tetragonal Ca2Ni4InSb3 (P-4m2, #115), neutral point defect V_Ca, periodic cell with 30 atoms by r²SCAN+rVV10 -> near-Fermi-level density of states (DOS, window half-width ≈ 0.4 eV) 0.551 states/eV per atom
orthorhombic Mg2Zn3SSe4 (Imm2, #44), (100)-oriented surface, slab thickness = 8.0 Å by HSE06 hybrid DFT -> calculated smallest direct gap 3.217 eV
Y4Sc3InN8 (Imm2), Ca substituting for Y (site 2 of 4), 1 in 8 by r2SCAN meta-GGA -> lattice constant a 4.733 Å, lattice parameter b 4.749 Å, lattice parameter c 18.88 Å, ⟨d⟩ from the doped site to its 6 NNs 2.415 Å, atomic volume change ΔΩ/Ω_0 -0.086 %
hexagonal ZrW2 (P63/mmc, #194) by r2SCAN meta-GGA -> calculated density 13.71 g/cm3, average nearest-neighbor distance ⟨d_NN⟩ 2.822 Å, lattice constant a 5.428 Å, lattice parameter c 8.718 Å, mean Zr–neighbor distance (16 nearest neighbors) 3.198 Å [observed: ZrW2 (Cu2Mg type, Fd-3m): density = 14.31 g/cm³]
orthorhombic Si3GeC2 (Cmc21, #36) by DFT (PBEsol) -> Vickers hardness (empirical model) 17.33 GPa, v_L (polycrystal) 9.049 km s⁻¹, transverse elastic wave velocity in the polycrystal 5.502 km s⁻¹, Θ_D (elastic) 765.5 K
Rb2CuAuBr6 (I4/mmm) by DFT (PBEsol) -> average volume per atom 30.0 Å³ per atom
Ga2Al3InN6 (P1) by G0W0+BSE -> reflectance at 589 nm 15.20 %, n(589 nm) 2.278
tetragonal CaRuO4 (I41/amd, #141), point defect Mg_Ca, 1-in-6 replacement by MACE-MPA-0 (machine-learned potential) -> energy of substitution 2.11 eV
tetragonal Cu3SbTe4 (I-42m, #121), neutral point defect Cu_Sb, 40-atom host supercell, chemical potentials taken from the elemental phases by r²SCAN+SOC (remark: doubtful: it includes the strain energy of another functional's geometry) -> E_form 0.24 eV
orthorhombic Mg5Rh2Pt (Pbam, #55), neutral point defect Rh_Pt, 32-atom host supercell, chemical potentials taken from the elemental phases by MS-B86bl (remark: doubtful: it includes the strain energy of another functional's geometry) -> E_form 0.73 eV
tetragonal PdAu3Cu4Sn4 (I4mm, #107) by DFT-LDA (remark: doubtful) -> near-Fermi-level density of states (DOS, window half-width ≈ 0.4 eV) 0.341 states/eV per atom
orthorhombic In4GaP3As2 (Imm2, #44), (100)-oriented surface, slab thickness = 8.3 Å by r2SCAN meta-GGA -> average nearest-neighbor distance ⟨d_NN⟩ 2.481 Å, extent of the slab's atomic coordinates along the surface normal 7.092 Å, minimum interatomic distance 2.324 Å
orthorhombic Ti2NbAl9 (Immm, #71), (001)-oriented surface, slab thickness = 5.7 Å by r2SCAN meta-GGA -> calculated E_gap 0.00 eV
monoclinic Hf2Ni2Si3 (P21/m, #11), neutral point defect V_Si (6-fold site), periodic cell with 28 atoms by vdW-DF2 -> near-Fermi-level density of states (DOS, window half-width ≈ 0.4 eV) 0.454 states/eV per atom
triclinic Lu4Hf3O12 (P-1, #2), point defect P_O (site 6 of 6), 1-in-24 replacement by r²SCAN+rVV10 -> calculated max. energy gap near E_F 1.964 eV, calculated E_gap (HOMO-LUMO) 1.074 eV
β-mercury tetraborate, point defect Si_B (site 2 of 2), 1-in-16 replacement by DFT (PBEsol) -> energy of substitution 0.19 eV
TlCO2H, (001) film, about 9 Å thick by HISS -> ionization potential 7.37 eV
monoclinic YCuSe2 (P21/c, #14), point defect Hf_Y, 1-in-8 replacement by vdW-DF-C09 (remark: doubtful: it includes the strain energy of another functional's geometry) -> energy of substitution 2.76 eV
tetragonal Mn2Fe2Co (I4/mmm, #139), point defect Re_Mn, 1-in-10 replacement by PET-OMat-S (machine-learned potential) -> energy of substitution -0.03 eV
Ir3Ge (I4/mcm) by optB86b-vdW (remark: doubtful: it includes the strain energy of another functional's geometry) -> heat of formation -0.08 eV per atom
hexagonal RuIr (P-6m2, #187), (11-20)-oriented surface, slab thickness = 6.8 Å by HSE06 hybrid DFT -> calculated E_gap 0.00 eV
Sr2ZrMnO6 (Fm-3m), F substituting for O, 1 in 24 by PBEsol+DMFT (remark: not the ground state) -> long-time d-shell moment in the paramagnet (maximum over sites) 3.852 μB, max. d-shell μ_inst 3.948 μB
Mg4ScZn5 (P4/mmm), (101) surface, 12.8 Å film by HSE06 hybrid DFT -> calculated E_gap 0.00 eV
monoclinic BiSb7P6Se2 (Cm, #8) by PET-OMat-S (machine-learned potential) -> average volume per atom 25.6 Å³ per atom
Pd4Ge (Cmmm), neutral H interstitial, 30-atom cell by DFT (PBEsol) -> near-Fermi-level density of states (DOS, window half-width ≈ 0.4 eV) 0.459 states/eV per atom
monoclinic Ta2Nb9 (C2/m, #12), (001)-oriented surface, slab thickness = 18.6 Å by PET-OMat-S (machine-learned potential) -> γ_surf 2.36 J m-2
monoclinic HfZrN2 (C2/m, #12), (010)-oriented surface, slab thickness = 4.7 Å by r2SCAN meta-GGA -> average nearest-neighbor distance ⟨d_NN⟩ 2.102 Å, extent of the slab's atomic coordinates along the surface normal 3.019 Å, minimum interatomic distance 2.033 Å
rhombohedral sodium azide, neutral point defect Na_i, 32-site supercell, μ_N at the N-rich limit by r2SCAN meta-GGA -> E_form 2.25 eV
hexagonal KCuTe (P-6m2, #187), (11-20)-oriented surface, slab thickness = 6.6 Å by HLE16 -> electron affinity χ 2.48 eV
orthorhombic BaIn (Cmcm, #63) by HSE06 hybrid DFT -> calculated E_gap 0.00 eV
hexagonal Zr5Al3N (P63/mcm, #193), point defect S_N, 1-in-4 replacement by HSE06 hybrid DFT (remark: doubtful: it includes the strain energy of another functional's geometry) -> energy of substitution 0.01 eV
monoclinic MgCd3SSe3 (Pm, #6) by HSE06 hybrid DFT -> calculated max. energy gap near E_F 2.176 eV, calculated E_gap (HOMO-LUMO) 2.176 eV